{"compound": "Tm6ReO12", "space_group": "R-3", "method": "r²SCAN", "remark": "4f moments left out; the magnetic order is undecided", "magnetic moment per atom [μ_B/atom]": 0.1}
{"compound": "crystal of SnS grown at anion share 1 and a temperature of 300 °C, with sodium doping of 10^18.6 per cm³", "method": "VASP (PBEsol with hybrid band edges)", "remark": "an upper limit", "log10 of the compensating charge density in cm⁻³": 12}
{"compound": "Tc2Al2GeSi", "space_group": "P4mm", "method": "r²SCAN", "heat of formation [eV/atom]": -0.5}
{"compound": "TlAlS2", "space_group": "C2/c", "method": "r²SCAN", "mass per unit volume [g/cm3]": 4.78, "formation energy with respect to competing phases [meV/atom]": 28, "cohesive energy [eV/atom]": 3.92}